First-principles data

[HISS] m-HfO2, titanium–nitrogen defect pair (Ti_Hf–N_i), spin state with total moment 0 μB for defect charge +3 and 1 μB for defect charge +2, metastable form of the defect at charge +3 (remark: such values missed their lab check): Franck–Condon shift d_FC in charge state +3, from the geometry of charge state +2 = 1.51 eV, mean number of phonons emitted (Huang–Rhys factor) on relaxing in charge state +3 from the charge +2 geometry = 33, effective vibrational quantum ħΩ at charge +3 along the generalized coordinate Q between charge states +3 and +2 = 41 meV, Franck–Condon shift d_FC in charge state +2, from the geometry of charge state +3 = 1.56 eV, mean number of phonons emitted (Huang–Rhys factor) on relaxing in charge state +2 from the charge +3 geometry = 35, effective vibrational quantum ħΩ at charge +2 along the generalized coordinate Q between charge states +3 and +2 = 40 meV
[DD-r²SCAN] 4H-SiC, silicon–vacancy defect pair (Si_C–V_C), C_k–C_k site pair, M(q = +2) = 0 μ_B, M(q = +1) = 1 μ_B (remark: such values missed their lab check): Franck–Condon shift d_FC in charge state +2, from the geometry of charge state +1 = 0.54 eV, mean number of phonons emitted (Huang–Rhys factor) on relaxing in charge state +2 from the charge +1 geometry = 14, effective vibrational quantum ħΩ at charge +2 along the generalized coordinate Q between charge states +2 and +1 = 35 meV, Franck–Condon shift d_FC in charge state +1, from the geometry of charge state +2 = 0.54 eV, mean number of phonons emitted (Huang–Rhys factor) on relaxing in charge state +1 from the charge +2 geometry = 13, effective vibrational quantum ħΩ at charge +1 along the generalized coordinate Q between charge states +2 and +1 = 36 meV
[r2SCAN meta-GGA] alpha-quartz SiO2 (space group P3221), As on Si's site next to Zr on Si's site, net spin 0 μB at charge +1 and 1 μB at charge 0 (remark: one charge is never the lowest (negative U); such values missed their lab check): Franck–Condon shift d_FC in charge state +1, from the geometry of charge state 0 = 2.78 eV, Franck–Condon shift d_FC in charge state 0, from the geometry of charge state +1 = 2.51 eV
[HISS] alpha-Al2O3 (space group R-3c), interstitial Fe, net spin 0 μB at charge +2 and 1 μB at charge +1, in a metastable form at charge +1 (remark: the spin is unsure; a lower electronic state was found; such values missed their lab check): Franck–Condon shift d_FC in charge state +2, from the geometry of charge state +1 = 1.70 eV, mean number of phonons emitted (Huang–Rhys factor) on relaxing in charge state +2 from the charge +1 geometry = 20, effective vibrational quantum ħΩ at charge +2 along the generalized coordinate Q between charge states +2 and +1 = 80 meV, Franck–Condon shift d_FC in charge state +1, from the geometry of charge state +2 = 1.74 eV, mean number of phonons emitted (Huang–Rhys factor) on relaxing in charge state +1 from the charge +2 geometry = 21, effective vibrational quantum ħΩ at charge +1 along the generalized coordinate Q between charge states +2 and +1 = 79 meV